Simulation summary

AlGaBAs3 (010) surface (Cm), thickness t = 7.5 Å | sX-LDA | ionization potential (IP) 5.58 eV
chromium monophosphide (CrP) (I4_1md), (100) surface plane, thickness t = 10.5 Å | WC | density of states within about 0.2 eV of the Fermi energy 0.809 states/eV per atom | spin polarization around the Fermi energy 16.66 % | largest local spin magnetic moment μ_spin 2.588 μB
Mn4UP2 (P4_2/mnm) | MACE-MPA-0 (machine-learned potential) (remark: without LO-TO splitting) | highest Γ-point phonon frequency 367 cm-1
NbZnF6 (R-3), neutral F(i) defect, calculated in a cell of 32 atoms | HISS (remark: doubtful: the average over energy may be far from the value at the Fermi level itself, and can even change the other way) | density of states within about 0.4 eV of the Fermi energy 0.347 states/eV per atom
FeAl2B2 (P4/mbm), Cd substituting for Al, 1 in 16 | DFT (PBEsol) | density of states within about 0.4 eV of the Fermi energy 0.383 states/eV per atom | largest local spin magnetic moment μ_spin 0.000 μB
silver bismuth tungstate (AgBiW2O8) (C2/m) | r2SCANh | calculated energy gap 3.75 eV
L12 Rh3Nb (111) surface, thickness t = 11.1 Å | HSE12+SOC | calculated energy gap 0.00 eV
Ag2Mn2AsS6 (110) surface (C2/m), thickness t = 5.1 Å | HSE06 hybrid DFT (remark: not the ground state) | largest local spin magnetic moment μ_spin 3.968 μB
Ni3Rh2 (001) surface (Immm), thickness t = 19.2 Å | r2SCAN+rVV10 | work function 4.68 eV
LaCe3In2Ge4 (Amm2) | DFT (PBEsol) | density of states within about 0.4 eV of the Fermi energy 2.712 states/eV per atom | spin polarization around the Fermi energy 44.45 % | G_Hill 41.60 GPa | Young's modulus (Voigt–Reuss–Hill average) 104.2 GPa | highest Γ-point phonon frequency of the simulation cell 214.9 cm-1 | largest local spin magnetic moment μ_spin 0.555 μB
La4PdZn (P4/mcc), In substituting for Pd, 1 in 4 | DFT (PBEsol) | ΔE_sub 0.76 eV
Ni2YLa2B2N3 (I4/mmm) | DFT-LDA | calculated energy gap 0.00 eV